First-principles data

harmonic transition-state theory on optB88-vdW//rev-vdW-DF2 gives the dissociation of Al(CH3CH(CH2)CH3)2(Me-amd)* into Al(CH3CH(CH2)CH3)(Me-amd)* and CH3CH(CH2)CH3* on Al/Ir-terminated IrAl(110) (Me-amd: N,N'-dimethylacetamidinate) (remark: the same calculation in rev-vdW-DF2 missed its lab check on barriers) a base-10 logarithm of the forward reaction rate constant in s⁻¹ at 200 °C of 10.2, a base-10 logarithm of the forward reaction rate constant in s⁻¹ at 300 °C of 10.8, a base-10 logarithm of the forward reaction rate constant in s⁻¹ at 400 °C of 11.1, a log10 of the site-normalized backward rate constant in s⁻¹ at unit coverages, 300 °C of 3.9 and a log10 of the probability of reaction per surface impingement from the gas at 300 °C of 0.0. harmonic transition-state theory on optB88-vdW//rev-vdW-DF2 predicts that the reaction Rh(Me-amd)(CO)2* → Rh(CO)2* + Me-amd* on Rh(111) (Me-amd: N,N'-dimethylacetamidinate) (remark: the same calculation in rev-vdW-DF2 missed its lab check on barriers) has a base-10 logarithm of the forward reaction rate constant in s⁻¹ at 200 °C of 9.8, a base-10 logarithm of the forward reaction rate constant in s⁻¹ at 300 °C of 10.2, a base-10 logarithm of the forward reaction rate constant in s⁻¹ at 400 °C of 10.6, a log10 of the site-normalized backward rate constant in s⁻¹ at unit coverages, 300 °C of 9.3 and a log10 of the probability of reaction per surface impingement from the gas at 300 °C of 0.0. harmonic transition-state theory on optB88-vdW//rev-vdW-DF2 gives the reaction CH3C(CH3)N* → CH3CN* + CH3* on N/Ti-terminated TiN(100) (remark: the same calculation in rev-vdW-DF2 missed its lab check on barriers) a base-10 logarithm of the forward reaction rate constant in s⁻¹ at 200 °C of -1.8, a base-10 logarithm of the forward reaction rate constant in s⁻¹ at 300 °C of 0.8, a base-10 logarithm of the forward reaction rate constant in s⁻¹ at 400 °C of 2.6 and a log10 of the site-normalized backward rate constant in s⁻¹ at unit coverages, 300 °C of 5.0. harmonic transition-state theory on optB88-vdW//rev-vdW-DF2 predicts that AlH2(acac)* → AlH2* + acac* on Mo(110) (acac: acetylacetonate) (remark: the same calculation in rev-vdW-DF2 missed its lab check on barriers; DFT didn't follow the whole path) has a base-10 logarithm of the forward reaction rate constant in s⁻¹ at 200 °C of 9.4, a base-10 logarithm of the forward reaction rate constant in s⁻¹ at 300 °C of 10.1, a base-10 logarithm of the forward reaction rate constant in s⁻¹ at 400 °C of 10.6, a log10 of the site-normalized backward rate constant in s⁻¹ at unit coverages, 300 °C of 10.4 and a log10 of the probability of reaction per surface impingement from the gas at 300 °C of 0.0. harmonic transition-state theory on optB88-vdW//rev-vdW-DF2 predicts that the CH2NH_ads → CH2_ads + NH_ads step on the Ru/Si-terminated surface of CsCl-type RuSi(110) (remark: the same calculation in rev-vdW-DF2 missed its lab check on barriers) has a base-10 logarithm of the forward reaction rate constant in s⁻¹ at 200 °C of -0.9, a base-10 logarithm of the forward reaction rate constant in s⁻¹ at 300 °C of 1.7, a base-10 logarithm of the forward reaction rate constant in s⁻¹ at 400 °C of 3.5, a log10 of the site-normalized backward rate constant in s⁻¹ at unit coverages, 300 °C of 0.9 and a log10 of the probability of reaction per surface impingement from the gas at 300 °C of -6.5. harmonic transition-state theory on RPBE//rev-vdW-DF2 gives the reaction Ru(C2H5)Cp(CO)2* → RuCp(CO)2* + C2H5* on Ru(0001) precovered with 1.3 (Cp) per nm² (surface cell area 1.59 nm²) (remark: may be too fast, as any rise to the separated fragments isn't counted) a base-10 logarithm of the forward reaction rate constant in s⁻¹ at 200 °C of 6.6, a base-10 logarithm of the forward reaction rate constant in s⁻¹ at 300 °C of 7.6, a base-10 logarithm of the forward reaction rate constant in s⁻¹ at 400 °C of 8.4 and a log10 of the reactive uptake coefficient at 300 °C, excluding site blocking by the layer of -9.8. harmonic transition-state theory on r2SCAN+rVV10//rev-vdW-DF2 gives the reaction NH2NH* → NHNH* + H* on Ir(211) (remark: the same calculation in rev-vdW-DF2 missed its lab check on barriers) a base-10 logarithm of the forward reaction rate constant in s⁻¹ at 200 °C of 7.1, a base-10 logarithm of the forward reaction rate constant in s⁻¹ at 300 °C of 8.3, a base-10 logarithm of the forward reaction rate constant in s⁻¹ at 400 °C of 9.1 and a log10 of the site-normalized backward rate constant in s⁻¹ at unit coverages, 300 °C of 0.7. harmonic transition-state theory on RPBE//rev-vdW-DF2 gives the reaction Al(CH3)3* → Al(CH3)2* + CH3* on Al/Ni-terminated NiAl(110) precovered with 1.2 iPr-amd per nm² (1.64 nm² cell, iPr-amd: N,N'-diisopropylacetamidinate) (remark: the saddle has no imaginary mode on a rigid slab; may be too fast, as any rise to the separated fragments isn't counted; the reactant is unbound in this method, so this means little) a base-10 logarithm of the forward reaction rate constant in s⁻¹ at 200 °C of 9.4, a base-10 logarithm of the forward reaction rate constant in s⁻¹ at 300 °C of 10.0 and a base-10 logarithm of the forward reaction rate constant in s⁻¹ at 400 °C of 10.5.